trigonal C3In2N3Zr8 (P-3m1, No. 164) was studied in r2SCAN, where its field gradient Vzz (In) equals -25.0 ×10²¹ V/m², its field gradient's asymmetry (In) equals 0.00, its quadrupole coupling size (In) equals 467 MHz and its highest NQR line (In) equals 77.9 MHz.
rhombohedral HoOPZn (R-3m, No. 166) was studied in r2SCAN, where its field gradient Vzz (O) equals -1.93 ×10²¹ V/m², its field gradient's asymmetry (O) equals 0.00, its quadrupole coupling size (O) equals 1.20 MHz and its highest NQR line (O) equals 0.359 MHz.
JDF-L1 (Na2TiSi4O11·2H2O) was studied in r2SCAN, where its field gradient Vzz (Si) equals -2.44 ×10²¹ V/m² and its field gradient's asymmetry (Si) equals 0.21.
Within r2SCAN, Rh2MnIn (P4/mmm) is found to have a field gradient Vzz (In) of 3.38 ×10²¹ V/m², a field gradient's asymmetry (In) of 0.00, a quadrupole coupling size (In) of 63.1 MHz and a highest NQR line (In) of 10.5 MHz.
Within r²SCAN+rVV10, trigonal Cm2GeCl2 (P-3m1, No. 164) is found to have a field gradient Vzz (Ge) of -1.16 ×10²¹ V/m², a field gradient's asymmetry (Ge) of 0.23, a quadrupole coupling size (Ge) of 5.48 MHz, a highest NQR line (Ge) of 0.910 MHz, a field gradient Vzz (Cl) of -1.93 ×10²¹ V/m² and a field gradient's asymmetry (Cl) of 0.05.
La2Co3Si5 (Ibam) was studied in r2SCAN, where its field gradient Vzz (La) equals 4.23 ×10²¹ V/m², its field gradient's asymmetry (La) equals 0.35, its quadrupole coupling size (La) equals 21.1 MHz and its highest NQR line (La) equals 4.46 MHz.
cinnabar-type mercury selenide (P3_221, No. 154) was studied in r²SCAN+rVV10, where its field gradient Vzz (Se) equals -25.2 ×10²¹ V/m² and its field gradient's asymmetry (Se) equals 0.49.
SrCaPd2As2 (P-3m1) was studied in r2SCAN, where its field gradient Vzz (Sr) equals -2.09 ×10²¹ V/m², its field gradient's asymmetry (Sr) equals 0.00, its quadrupole coupling size (Sr) equals 15.4 MHz, its highest NQR line (Sr) equals 2.57 MHz, its field gradient Vzz (Ca) equals -0.46 ×10²¹ V/m² and its field gradient's asymmetry (Ca) equals 0.00.
cubic Cl6Cs2GeHg (Fm-3m, No. 225) was studied in r²SCAN+rVV10, where its field gradient Vzz (Cs) equals 0.00 ×10²¹ V/m², its field gradient Vzz (Hg) equals 0.00 ×10²¹ V/m², its field gradient Vzz (Ge) equals 0.00 ×10²¹ V/m², its field gradient Vzz (Cl) equals 15.1 ×10²¹ V/m², its field gradient's asymmetry (Cl) equals 0.00 and its quadrupole coupling size (Cl) equals 29.8 MHz.
Within r2SCAN, Sr2Ag4SnGe3 (P-4m2) is found to have a field gradient Vzz (Sr) of 2.23 ×10²¹ V/m², a field gradient's asymmetry (Sr) of 0.17, a quadrupole coupling size (Sr) of 16.5 MHz, a highest NQR line (Sr) of 2.74 MHz, a field gradient Vzz (Sn) of -14.5 ×10²¹ V/m² and a field gradient's asymmetry (Sn) of 0.00.
Within r2SCAN, monoclinic Ag3RbSSe (C2/m, No. 12) is found to have a field gradient Vzz (Rb) of -1.90 ×10²¹ V/m², a field gradient's asymmetry (Rb) of 0.53, a quadrupole coupling size (Rb) of 6.13 MHz, a highest NQR line (Rb) of 3.20 MHz, a field gradient Vzz (Se) of -4.45 ×10²¹ V/m² and a field gradient's asymmetry (Se) of 0.83.
Within r2SCAN, monoclinic ScZrFeSi2 (scandium zirconium iron silicide) (C2/m, No. 12) is found to have a field gradient Vzz (Sc) of -1.25 ×10²¹ V/m², a field gradient's asymmetry (Sc) of 0.22, a quadrupole coupling size (Sc) of 6.66 MHz, a highest NQR line (Sc) of 1.42 MHz, a field gradient Vzz (Zr) of 3.89 ×10²¹ V/m² and a field gradient's asymmetry (Zr) of 0.80.
Within r2SCAN, TaNbNiPt (P4mm) is found to have a field gradient Vzz (Ta) of 4.91 ×10²¹ V/m², a field gradient's asymmetry (Ta) of 0.00, a quadrupole coupling size (Ta) of 376 MHz, a highest NQR line (Ta) of 80.6 MHz, a field gradient Vzz (Nb) of 2.11 ×10²¹ V/m² and a field gradient's asymmetry (Nb) of 0.00.
Within r2SCAN, cubic La6Mg23Se (lanthanum magnesium selenide) (Fm-3m, No. 225) is found to have a field gradient Vzz (La) of 3.23 ×10²¹ V/m², a field gradient's asymmetry (La) of 0.00, a quadrupole coupling size (La) of 16.1 MHz, a highest NQR line (La) of 3.45 MHz and a field gradient Vzz (Se) of 0.00 ×10²¹ V/m².
monoclinic La3YP4 (lanthanum yttrium phosphide) (P2/c, No. 13) was studied in r²SCAN+rVV10, where its field gradient Vzz (Y) equals -0.07 ×10²¹ V/m² and its field gradient's asymmetry (Y) equals 0.51.
Within r2SCAN, tetragonal intermetallic Sc4HfRu5 (P4/mmm, No. 123) is found to have a field gradient Vzz (Hf) of 1.34 ×10²¹ V/m², a field gradient's asymmetry (Hf) of 0.00, a quadrupole coupling size (Hf) of 109 MHz and a highest NQR line (Hf) of 23.3 MHz.
Within r2SCAN, orthorhombic intermetallic Sr2RhPtAl4 (Amm2, No. 38) is found to have a field gradient Vzz (Rh) of 8.51 ×10²¹ V/m² and a field gradient's asymmetry (Rh) of 0.22.
Within r²SCAN+rVV10, monoclinic RbAgRuBr6 (rubidium silver ruthenium bromide) (C2, No. 5) is found to have a field gradient Vzz (Rb) of -2.19 ×10²¹ V/m², a field gradient's asymmetry (Rb) of 0.59, a quadrupole coupling size (Rb) of 7.07 MHz, a highest NQR line (Rb) of 3.73 MHz, a field gradient Vzz (Ag) of -3.35 ×10²¹ V/m² and a field gradient's asymmetry (Ag) of 0.03.
Sr4SiP4 (P42/nmc) was studied in r²SCAN+rVV10, where its field gradient Vzz (Sr) equals -2.83 ×10²¹ V/m², its field gradient's asymmetry (Sr) equals 0.94, its quadrupole coupling size (Sr) equals 20.9 MHz, its highest NQR line (Sr) equals 3.21 MHz, its field gradient Vzz (Si) equals 0.26 ×10²¹ V/m² and its field gradient's asymmetry (Si) equals 0.00.
rhombohedral intermetallic Zr6IrZn (R-3, No. 148) was studied in r2SCAN, where its field gradient Vzz (Zr) equals 12.6 ×10²¹ V/m², its field gradient's asymmetry (Zr) equals 0.66, its quadrupole coupling size (Zr) equals 53.4 MHz, its highest NQR line (Zr) equals 15.0 MHz, its field gradient Vzz (Zn) equals 0.17 ×10²¹ V/m² and its field gradient's asymmetry (Zn) equals 0.00.
trigonal C3Ge2N3V8 (P-3m1, No. 164) was studied in r2SCAN, where its field gradient Vzz (Ge) equals -19.9 ×10²¹ V/m², its field gradient's asymmetry (Ge) equals 0.08, its quadrupole coupling size (Ge) equals 94.2 MHz and its highest NQR line (Ge) equals 15.7 MHz.
Within r2SCAN, trigonal intermetallic Ba2Sr7 (P-3m1, No. 164) is found to have a field gradient Vzz (Ba) of 0.09 ×10²¹ V/m², a field gradient's asymmetry (Ba) of 0.41, a quadrupole coupling size (Ba) of 0.537 MHz and a highest NQR line (Ba) of 0.276 MHz.
Within r²SCAN+U, monoclinic KPbPu2Cl8 (potassium lead plutonium chloride) (P2/m, No. 10) is found to have a field gradient Vzz (K) of 0.50 ×10²¹ V/m², a field gradient's asymmetry (K) of 0.99, a quadrupole coupling size (K) of 0.722 MHz, a highest NQR line (K) of 0.416 MHz, a field gradient Vzz (Pb) of 13.3 ×10²¹ V/m² and a field gradient's asymmetry (Pb) of 0.03.
monoclinic SnVTe4 (tin vanadium telluride) (C2/m, No. 12) was studied in r²SCAN+rVV10, where its field gradient Vzz (Sn) equals -0.87 ×10²¹ V/m², its field gradient's asymmetry (Sn) equals 0.86, its field gradient Vzz (V) equals 6.04 ×10²¹ V/m², its field gradient's asymmetry (V) equals 0.77, its quadrupole coupling size (V) equals 7.59 MHz and its highest NQR line (V) equals 1.52 MHz.